1. AlH(CH₃)₂Cl on Al/Rh-terminated RhAl(110): rev-vdW-DF2 (remark: a bond is so stretched that an adsorbate may be little more than its pieces; some starts fell apart, so it may be short-lived) Al-Cl bond length of the adsorbed species 2.30 Å
2. Al(CH₃)₃Cl on Al/Ir-terminated IrAl(110): rev-vdW-DF2 Al-Cl bond length of the adsorbed species 2.42 Å
3. [Al(CH₃CH(CH₂)CH₃)2Cl] adsorbed on the CoAl(110) slab with both Al and Co in its terminating layer: rev-vdW-DF2 (remark: some starts fell apart, so it may be short-lived) Al-Cl bond length of the adsorbed species 2.38 Å
4. Al[CH₃CH(CH₂)CH₃]2Cl adsorbate on the Al-terminated RuAl(100) slab: rev-vdW-DF2 Al-Cl bond length of the adsorbed species 2.38 Å
5. Al(CH₃)ClF on Al-terminated Al₃Ti(110): rev-vdW-DF2 Al-Cl bond length of the adsorbed species 2.40 Å, Al-F bond length of the adsorbed species 1.88 Å